First-principles data

Calculations on YZrNO2 [I212121] with PBEsol yield a V/N of 13.1 Å³/atom.

With r2SCANh, we obtain for ZnSiP2 [Pna21] a strong-absorption edge at α = 10 × 10⁴ cm⁻¹ of 3.455 eV, a R at 589 nm of 27.54 %, a RI at 589 nm of 3.209, a k at 589 nm of 0.000, a RI at 193 nm of 2.192 and a k at 193 nm of 2.840. In experiments on ZnSiP2 (I-42d), the refractive index is 3.06 (at 900 nm, in the basal plane, 300 K).

With vdW-DF-cx, we obtain for C6 Mo3 Si2 Ti1 [P3m1, No. 156] (remark: doubtful: it includes the strain energy of another functional's geometry) a ΔH_f of 0.21 eV atom⁻¹.

Calculations on Ga2CO [R-3m] (on the lattice of Al2CO) with optB88-vdW yield a calculated band-gap energy of 0.00 eV.

With PBEsol, we obtain for Hg3 S5 Se3 Zn5 [P3m1, No. 156] ((0001) in-plane biaxial strain of -0.5%) a V/N of 22.5 Å³/atom.

Calculations on C7H3ClN2O2 [P-1, No. 2] (pressurized to 3 GPa) with DSH yield a calculated E_g^dir of 4.920 eV.

Calculations on Cu2HgSnS2Se2 [Ama2] with PET-OMat-S (machine-learned potential) yield a G_H of 20.65 GPa, a Hill-averaged Young's modulus of 55.11 GPa, a highest Γ-point phonon frequency of the simulation cell of 274.5 cm⁻¹, an energy relative to the Fmm2 ordering of 17.58 meV per atom, a Poisson's ratio from the Hill-averaged bulk and shear moduli of 0.334 and a longitudinal wave speed c_L in a polycrystal of 3.755 km s⁻¹.

With PBEsol, we obtain for CoPd4 [I4/mmm] (spins parallel) a magnetization M of 0.62 Bohr magnetons per atom.

With PBEsol, we obtain for Ge1 In1 V2 [P4/mmm, No. 123] a R at 589 nm of 58.24 %, a RI at 589 nm of 3.175, a k at 589 nm of 3.603, a RI at 193 nm of 1.224 and a k at 193 nm of 2.832.

Calculations on Fe1 Ni3 Si2 [P-6m2, No. 187] with r²SCAN yield a ΔH_f of -0.34 eV atom⁻¹.

Calculations on Ag4 Au1 [Immm, No. 71] with SevenNet-l3i5 (machine-learned potential) yield an incompressibility of 103 GPa.

Calculations on Cl1 Eu1 F1 [P4/nmm, No. 129] (under uniaxial strain of +2% in the [001] direction) with r2SCANh yield a calculated band-gap energy of 1.81 eV.

With LDA, we obtain for C2 Si5 Sn1 [Pmm2, No. 25] an electronic DOS in a window of about ±0.2 eV centered on the Fermi energy of 0.285 states/eV per atom.

With rev-vdW-DF2, we obtain for Ag1 Cl6 Ni1 Rh1 [P-31m, No. 162] a ΔH_f of -0.69 eV atom⁻¹.

With PET-MAD-S 1.6 (machine-learned potential), we obtain for In2Ga3N5 [R3m] (+0.5% uniaxial strain along [11-20]) a strain energy per atom of 0.197 meV per atom and an axial stress under uniaxial loading (tensile positive) of 1.006 GPa.

With SevenNet-l3i5 (machine-learned potential), we obtain for Au1 Sb1 Sn1 [P3m1, No. 156] a G_H of 9.87 GPa, a Hill-averaged Young's modulus of 27.91 GPa, a stiffness matrix element C11 of 63.13 GPa, a stiffness matrix element C12 of 47.23 GPa, a stiffness matrix element C13 of 51.47 GPa and a stiffness matrix element C33 of 66.16 GPa.

Calculations on Cu1 Ti1 Zr1 [P4/nmm, No. 129] with WC yield an electronic DOS in a window of about ±0.2 eV centered on the Fermi energy of 0.691 states/eV per atom.

Calculations on Te1 Zr3 [I-4, No. 82] with HSE06 yield a V/N of 22.7 Å³/atom.

With PBEsol+DMFT, we obtain for Au1 Cu1 Pd6 [P2/m, No. 10] a calculated band-gap energy of 0.00 eV.

Calculations on Bi4 Zr5 [P63/mcm, No. 193] with PBEsol yield a V/N of 23.2 Å³/atom.

Calculations on Ga1 Lu1 Zn2 [Cmcm, No. 63] with WC yield an electronic DOS in a window of about ±0.2 eV centered on the Fermi energy of 0.279 states/eV per atom.

Calculations on Mo2 Ni1 Pt1 Si2 [F-43m, No. 216] with r²SCAN yield a density of 8.828 g/cm^3, a mean NN distance of 2.398 Å, a length of lattice vector a of 11.47 Å and an avg. NN distance at the Pt site (8 neighbors) of 2.567 Å.

With r²SCAN, we obtain for Hg3Zn3S4Se2 [P3m1] (+1.5% uniaxial strain along [11-20]) a strain energy per atom of 0.805 meV per atom and an axial stress under uniaxial loading (tensile positive) of 0.763 GPa.

Calculations on AgAlS2 [Pna21] (-1.5% uniaxial strain along [001]) with HSE06 yield a calculated band-gap energy of 3.35 eV. In the lab, unstrained AgAlS2 (chalcopyrite, I-42d) shows a band gap of 3.13 eV.